Q: What does PBEsol give for TiZrHf₂Si₂ (Fmm2, No. 42)?
A: The longitudinal sound velocity v_l (polycrystalline) is 5.634 km/s, the v_t (polycrystal) is 3.375 km/s and the Debye characteristic temperature from elastic data is 427.0 K.

Q: What does PBEsol give for Ga4AlAs2N3 (P1)?
A: The longitudinal sound velocity v_l (polycrystalline) is 6.211 km/s, the v_t (polycrystal) is 3.511 km/s and the Debye characteristic temperature from elastic data is 472.9 K.

Q: What does PBEsol give for V₃P (Pm3̄n, No. 223)?
A: The longitudinal sound velocity v_l (polycrystalline) is 8.036 km/s, the v_t (polycrystal) is 4.622 km/s and the Debye characteristic temperature from elastic data is 668.9 K.

Q: What does PBEsol give for Ag₂Cu₂ScMg (Imm2, No. 44)?
A: The longitudinal sound velocity v_l (polycrystalline) is 4.865 km/s, the v_t (polycrystal) is 2.552 km/s and the Debye characteristic temperature from elastic data is 334.8 K.

Q: What does PBEsol give for Be2Cd3STe4 (Imm2)?
A: The longitudinal sound velocity v_l (polycrystalline) is 3.770 km/s, the v_t (polycrystal) is 1.987 km/s and the Debye characteristic temperature from elastic data is 221.5 K.

Q: What does PBEsol give for Ni₂Nb (Cmcm, No. 63)?
A: The longitudinal sound velocity v_l (polycrystalline) is 5.773 km/s, the v_t (polycrystal) is 2.669 km/s and the Debye characteristic temperature from elastic data is 382.8 K.

Q: What does PBEsol give for TiAgCuFr₂Te₄ (C222, No. 21)?
A: The longitudinal sound velocity v_l (polycrystalline) is 2.572 km/s, the v_t (polycrystal) is 1.479 km/s and the Debye characteristic temperature from elastic data is 151.7 K.

Task: estimate the MACE-MPA-0 (machine-learned potential) result for MnCr₂Zr (F4̄3m, No. 216).
Answer: longitudinal sound velocity v_l (polycrystalline) 5.058 km/s, v_t (polycrystal) 2.377 km/s and Debye characteristic temperature from elastic data 329.7 K

Task: estimate the PBEsol result for ZnKCsSiTe₄ (I222, No. 23).
Answer: longitudinal sound velocity v_l (polycrystalline) 2.571 km/s, v_t (polycrystal) 1.400 km/s and Debye characteristic temperature from elastic data 144.8 K

Task: estimate the PBEsol result for In₄SrBaO₈ (Pm, No. 6).
Answer: longitudinal sound velocity v_l (polycrystalline) 5.092 km/s, v_t (polycrystal) 2.590 km/s and Debye characteristic temperature from elastic data 349.5 K

Q: What does PBEsol give for AlTaZrC (Cm, No. 8)?
A: The longitudinal sound velocity v_l (polycrystalline) is 6.138 km/s, the v_t (polycrystal) is 3.677 km/s and the Debye characteristic temperature from elastic data is 487.0 K.

Task: estimate the PBEsol result for MgSbS (Pmn21).
Answer: longitudinal sound velocity v_l (polycrystalline) 4.308 km/s, v_t (polycrystal) 2.180 km/s and Debye characteristic temperature from elastic data 257.5 K

Task: estimate the PBEsol result for Zn₆ZrHfY₄ (C2/m, No. 12).
Answer: longitudinal sound velocity v_l (polycrystalline) 4.295 km/s, v_t (polycrystal) 2.277 km/s and Debye characteristic temperature from elastic data 278.1 K

Task: estimate the PBEsol result for Cd₂SrBa₃Sb₄ (Cm, No. 8).
Answer: longitudinal sound velocity v_l (polycrystalline) 3.182 km/s, v_t (polycrystal) 1.798 km/s and Debye characteristic temperature from elastic data 181.2 K

Q: What does PBEsol give for Tl₂YLaTe₃S (Pm, No. 6)?
A: The longitudinal sound velocity v_l (polycrystalline) is 2.833 km/s, the v_t (polycrystal) is 1.656 km/s and the Debye characteristic temperature from elastic data is 170.6 K.

Task: estimate the PBEsol result for Cu2InBTe2Se2 (P1).
Answer: longitudinal sound velocity v_l (polycrystalline) 4.180 km/s, v_t (polycrystal) 2.174 km/s and Debye characteristic temperature from elastic data 256.5 K